Calculated properties

Crystal; Symmetry; System; measured; Theory; Remark; Result
zincblende Si0.5Ge0.5; -; -; -; r²SCAN; -; volume per atom 21.4 Å^3/atom
ordered ScIn0.5Al0.5O3; R3; -; -; PBEsol; -; calculated energy band gap 3.74 eV
WC-type NbN; -; -0.5% biaxial strain parallel to (0001); -; LDA; -; "D(E) averaged from about 0.2 eV below to about 0.2 eV above E_F 0.119 states/eV per atom; energy difference ΔE with respect to the unstrained lattice 1.305 meV/atom; average of the two in-plane principal stresses (tension taken as positive) -4.068 GPa"
ordered Hf0.5Zr0.5O2; R-3m; at a pressure of 3 GPa; -; HSE06@PBE; -; calculated lowest direct bandgap 5.591 eV
MnBr2; -; isolated sheet; -; HSE06; not the ground state; largest single-site spin moment (m_max) 4.570 μ_B
TaTiSi2; Cmmm; -2% biaxial strain parallel to (001); -; PBEsol; without LO-TO splitting; ω_max(Γ) 380 cm-1
ordered AlIn0.5Ga0.5O3; R3; -; -; GW (G0W0 from PBE); -; calculated energy band gap 5.15 eV
WGeSi; I4mm; -; -; PET-OMAD-S (machine-learned potential); -; volume per atom 14.1 Å^3/atom
La3YO6; Cm; -; -; PBEsol; -; volume per atom 15.3 Å^3/atom
LuBiAl2O6; P4/mmm; at a pressure of 10 GPa; -; MACE-MPA-0+D3(BJ) (machine-learned potential); -; lowest Γ-point phonon frequency excluding acoustic modes (imaginary reported as negative) -256.9 cm-1
Cd3BN3; P4/mmm; -; -; r²SCAN; -; D(E) averaged from about 0.2 eV below to about 0.2 eV above E_F 0.076 states/eV per atom
Hf2Ti2S7Se; Cm; -; -; PET-MAD-S 1.6 (machine-learned potential); -; lowest Γ-point phonon frequency excluding acoustic modes (imaginary reported as negative) 63.00 cm-1
tetragonal BaTiO3; P4mm; at a pressure of 7.5 GPa; BaTiO3 (P4mm) at ambient pressure: smallest direct gap 3.05 eV (298 K, optical absorption); HSE06; -; calculated lowest direct bandgap 3.568 eV
PbZnTe2; P3m1; -; -; PBEsol; -; "density 6.266 g/cc; nearest-neighbor distance averaged over all atoms 2.800 Å; cell length a 4.351 Å; unit-cell parameter c 25.60 Å; average Pb-site bond length (4 nearest neighbors) 3.107 Å"
Al4PN3; P-43m; -; -; r²SCAN+SOC; -; bulk modulus B 162 GPa
C; -; isolated sheet, uniaxial strain ε_yy = -1%, y in-plane and ⊥ shortest lattice vector; -; GFN1-xTB (tight binding); -; lowest Γ-point phonon frequency excluding acoustic modes (imaginary reported as negative) 762.9 cm-1
Sn2C5Si; P3m1; -; -; PET-MAD-S 1.6 (machine-learned potential); without LO-TO splitting; ω_max(Γ) 1088 cm-1
ordered Hg0.25Zn0.75Se0.5Te0.5; Pmm2; -; -; PET-OMat-S (machine-learned potential); -; volume per atom 28.2 Å^3/atom
Nb2CN; P4/nmm; -1.6% [001] uniaxial strain; -; r²SCAN; -; average strain perpendicular to the loading direction 0.272 %
collapsed tetragonal LaFe2As2; I4/mmm; -; -; AM05; -; volume per atom 16.8 Å^3/atom
Ba2SrTi3O9; Amm2; -1.6% biaxial strain in the (001) plane; -; PBEsol; doubtful; direction-averaged hole mass m_h (harmonic mean) 1.216 mₑ
SnC; P63mc; -; -; LAK; -; volume per atom 16.6 Å^3/atom
CoFe; P21/m; -; CoFe (CuZn type, Pm-3m): ordered moment 3 μB (for Fe, ordered state); TPSS; -; "D(E) averaged from about 0.4 eV below to about 0.4 eV above E_F 0.787 states/eV per atom; spin polarization ratio near the Fermi energy -57.53 %; largest single-site spin moment (m_max) 2.602 μ_B"
Na3V5O14; P31m; -; -; PBE+U; -; volume per atom 15.1 Å^3/atom